DFT results

- CuAu-ordered Ga0.5Al0.5As (P-4m2), Ce_Al, an ordered alloy: r²SCAN Bader charge of the Ce atom (defect charge +1) 1.62 e, Bader charge of the Ce atom (defect charge 0) 1.60 e
- tetragonal BaTiO3 (P4mm), Ce on Ba's site: r²SCAN (remark: the perfect host is probably unstable at 0 K) Bader charge of the Ce atom (defect charge +2) 2.39 e, Bader charge of the Ce atom (defect charge +1) 2.19 e